DFT results

The etch step (*O)SiF3 + HF(g) + NH3(g) → *OH + NH3(g) + SiF4(g) (HF breaking the last Si-O back bond, with NH3 as the proton's relay; once the site has reacted with 2 HF) on α-quartz SiO$_{2}$(10$\bar{1}$0) with 7.6 vicinal silanols per 100 Å² (supercell cross-section 1.31 nm²) was studied in rev-vdW-DF2//r2SCAN+rVV10 (remark: not checked against measurements; a proton is already shared or passed in the adsorbed state), where its total binding energy of the two coadsorbed reactants relative to the free molecules and surface (negative if bound) equals -1.71 eV.